At the DFT-LDA level, tetragonal sodium indium gallium sulfide (NaInGa2S4) (I4/m) shows a mean electron mass of 0.37 m_e.

At the r²SCAN level, tetragonal intermetallic RuAl (P4mm) (on the lattice of AgAl) (remark: doubtful: a control may not isolate what it is meant to, or may not be quite as described) shows a density of states within about 0.2 eV of the Fermi level of 0.745 states/eV per atom.

According to SevenNet-l3i5+D3(BJ) (machine-learned potential), BiSbOS2 (P4/nmm) (+3% biaxial strain in the (001) plane) has a lowest optical phonon at the zone centre (negative if imaginary) of -117.8 cm⁻¹.

According to HSE, rhombohedral vanadium boride (VB2) (R-3m) (+0.8% uniaxial strain along [0001]) has a lowest optical phonon at the zone centre (negative if imaginary) of 287.9 cm⁻¹.